Calculations on MoP(10$\bar{1}$0) deposited on Bi$_4$Ge$_3$O$_{12}$(100) with r2SCAN+rVV10 (remark: this method failed a lab check: work of separation) yield an interface separation energy of 0.89 J/m2.
With r2SCAN, we obtain for Ir$_2$Si on an O-terminated diamond(001) substrate an interfacial energy γ of -0.96 J/m2.
With r2SCAN with HSE06 band edges, we obtain for a Hf$_3$Sn gate electrode on Al$_2$O$_3$ (remark: a learned potential made the glass; doubtful) an E$_F$ − E$_v$ at the interface of 4.676 eV.
With r2SCAN+rVV10, we obtain for Au(100) deposited on CoAsS(010) a d$_{min}$ (film–substrate) of 2.41 angstrom and a dipole-induced potential shift at the interface of 0.19 eV.
With r2SCAN+rVV10, we obtain for Pmn21 AgCd2GaS4(100) on F-43m AlAs(110) an interface separation energy of 0.78 J/m2, a d$_{min}$ (film–substrate) of 2.27 angstrom and a dipole-induced potential shift at the interface of 0.15 eV.
Calculations on TaN on a β-Ga$_2$O$_3$(100) substrate with r2SCAN with HSE06 band edges (remark: this method failed its lab check) yield an E$_c$ − E$_F$ at the interface of 0.43 eV and an E$_F$ − E$_v$ at the interface of 3.75 eV.
Calculations on ScGe on CdTe(001) with r2SCAN with HSE06 band edges (remark: this method failed its lab check) yield an E$_c$ − E$_F$ at the interface of -0.01 eV and an E$_F$ − E$_v$ at the interface of 1.25 eV.
With r2SCAN, we obtain for Y$_2$C on a ZnO(10$\bar{1}$0) substrate an interfacial energy γ of -7.78 J/m2.